Q: What does LDA give for GeSb2Se4 (space group R-3m)?
A: The lowest zone-centre optic mode frequency (negative when imaginary) is 38.82 cm^-1.

Task: estimate the PBE result for zinc tin nitride (space group P3m1).
Answer: lowest zone-centre optic mode frequency (negative when imaginary) 90.87 cm^-1

Task: estimate the PBE result for Ba2BiPbS6 (space group C2/m).
Answer: lowest zone-centre optic mode frequency (negative when imaginary) -62.56 cm^-1

Q: What does r2SCAN give for Al2AsSb (space group P3m1)?
A: The lowest zone-centre optic mode frequency (negative when imaginary) is 61.54 cm^-1.

Task: estimate the SevenNet-0+D3(BJ) (machine-learned potential) result for InGaSe2 (space group R3m).
Answer: lowest zone-centre optic mode frequency (negative when imaginary) 34.86 cm^-1

Q: What does PBEsol give for Ge5Si (space group P-3m1) ((0001) plane strained biaxially by -3%)?
A: The lowest zone-centre optic mode frequency (negative when imaginary) is 37.75 cm^-1.

Task: estimate the PET-MAD-S 1.6+D3(BJ) (machine-learned potential) result for Sn3Si3N8 (space group P-6).
Answer: lowest zone-centre optic mode frequency (negative when imaginary) -138.2 cm^-1

Q: What does r2SCAN give for LiPb (space group Fd-3m)?
A: The lowest zone-centre optic mode frequency (negative when imaginary) is 76.49 cm^-1.